Simulation summary

- m-phase Hf0.5Zr0.5O2 (P21/c) containing scandium at 6.25% and phosphorus at 6.25% of all cations, stress-free, one quasi-random Hf14Zr14Sc2P2O64 cell: DFT-PBEsol (remark: not checked against measurements) shortest cell edge in the pseudocubic setting 5.132 angstrom, intermediate pseudocubic lattice constant 5.156 angstrom, longest pseudocubic axis 5.327 angstrom
- silicon-doped tetragonal-phase Hf0.75Zr0.25O2 (P42/nmc), doping level 3.12% of cation sites, stress-free, one quasi-random Hf23Zr8SiO64 cell: DFT (LDA) (remark: not checked against measurements) shortest cell edge in the pseudocubic setting 5.005 angstrom, intermediate pseudocubic lattice constant 5.007 angstrom, longest pseudocubic axis 5.091 angstrom
- Sn-doped antipolar orthorhombic Pbca HfO2 with 6.25% of the cation sites occupied by Sn, clamped to the polar phase's (111) plane at 0% biaxial strain, in its own lowest orientation, one quasi-random Hf30Sn2O64 cell: r²SCAN+rVV10 (remark: not checked against measurements) shortest cell edge in the pseudocubic setting 5.000 angstrom, intermediate pseudocubic lattice constant 5.049 angstrom, longest pseudocubic axis 5.224 angstrom
- m-phase ZrO2 (P21/c) containing yttrium at 6.25% and tungsten at 3.12% of all cations, stress-free, one quasi-random Zr29Y2WO64 cell: r²SCAN+rVV10 (remark: not checked against measurements) shortest cell edge in the pseudocubic setting 5.137 angstrom, intermediate pseudocubic lattice constant 5.242 angstrom, longest pseudocubic axis 5.294 angstrom
- monoclinic (P21/c) HfO2 with Y on 6.25% of the cation sites and Mo on 3.12% of the cation sites, stress-free, one quasi-random Hf29Y2MoO64 cell: r²SCAN+rVV10 (remark: not checked against measurements) shortest cell edge in the pseudocubic setting 5.102 angstrom, intermediate pseudocubic lattice constant 5.198 angstrom, longest pseudocubic axis 5.269 angstrom
- tin-doped tetragonal-phase Hf0.5Zr0.5O2 (P42/nmc), doping level 6.25% of cation sites, clamped to the polar phase's (111) plane at -2% biaxial strain, in its own lowest orientation, one quasi-random Hf15Zr15Sn2O64 cell: DFT (r2SCAN) (remark: not checked against measurements; the tetragonal cell is distorted, and is tetragonal only on average) shortest cell edge in the pseudocubic setting 5.119 angstrom, intermediate pseudocubic lattice constant 5.123 angstrom, longest pseudocubic axis 5.307 angstrom
- polar orthorhombic (Pca21) ZrO2 with uncompensated vacancies on 3.12% of the O sites, clamped to the polar phase's (111) plane at 0% biaxial strain, in its own lowest orientation, Zr32O62 cell: DFT-PBEsol (remark: not checked against measurements) shortest cell edge in the pseudocubic setting 5.049 angstrom, intermediate pseudocubic lattice constant 5.051 angstrom, longest pseudocubic axis 5.252 angstrom
- non-polar orthorhombic (Pbcn) HfO2 with Sc on 6.25% of the cation sites and W on 3.12% of the cation sites, stress-free, one quasi-random Hf29Sc2WO64 cell: r²SCAN+rVV10 (remark: not checked against measurements) shortest cell edge in the pseudocubic setting 4.888 angstrom, intermediate pseudocubic lattice constant 5.199 angstrom, longest pseudocubic axis 5.713 angstrom
- centrosymmetric orthorhombic (Pbcn) HfO2 with Ba dopants on 3.12% and Mo dopants on 3.12% of the metal sites, stress-free, one quasi-random Hf30BaMoO64 cell: r²SCAN+rVV10 (remark: not checked against measurements) shortest cell edge in the pseudocubic setting 4.927 angstrom, intermediate pseudocubic lattice constant 5.207 angstrom, longest pseudocubic axis 5.705 angstrom
- monoclinic (P21/c) Hf0.5Zr0.5O2 with Zn on 3.12% of the cation sites and W on 3.12% of the cation sites, stress-free, one quasi-random Hf15Zr15ZnWO64 cell: DFT (LDA) (remark: not checked against measurements) shortest cell edge in the pseudocubic setting 5.057 angstrom, intermediate pseudocubic lattice constant 5.150 angstrom, longest pseudocubic axis 5.217 angstrom
- monoclinic HfO2 (space group P21/c) in which lanthanum substitutes for 6.25% of the cations, filling one by one consecutive cation layers normal to b of the polar phase, and 1.56% of the oxygen sites are left empty to compensate, stress-free, Hf30La2O63 cell: r²SCAN+rVV10 (remark: not checked against measurements) shortest cell edge in the pseudocubic setting 5.115 angstrom, intermediate pseudocubic lattice constant 5.217 angstrom, longest pseudocubic axis 5.270 angstrom
- antipolar orthorhombic (Pbca) HfO2 co-doped with 3.12 cat.% Al and 3.12 cat.% P, stress-free, one quasi-random Hf30AlPO64 cell: DFT (r2SCAN) (remark: not checked against measurements) shortest cell edge in the pseudocubic setting 5.002 angstrom, intermediate pseudocubic lattice constant 5.066 angstrom, longest pseudocubic axis 5.224 angstrom
- centrosymmetric orthorhombic (Pbcn) HfO2 with Al dopants on 6.25% and Ta dopants on 6.25% of the metal sites, clamped to the polar phase's (001) plane at 0% biaxial strain, in its own lowest orientation, one quasi-random Hf28Al2Ta2O64 cell: DFT-PBEsol (remark: not checked against measurements) shortest cell edge in the pseudocubic setting 4.981 angstrom, intermediate pseudocubic lattice constant 5.230 angstrom, longest pseudocubic axis 5.572 angstrom
- antipolar orthorhombic (Pbca) HfO2 with Se on 3.12% of the anion sites, stress-free, Hf32O62Se2 cell: DFT (LDA) (remark: not checked against measurements) shortest cell edge in the pseudocubic setting 4.995 angstrom, intermediate pseudocubic lattice constant 5.028 angstrom, longest pseudocubic axis 5.219 angstrom